DFT results

GGA-PBE gives Nd3CoNi2Ga3 [P-62m] a formation energy with respect to competing phases of 24 meV/atom.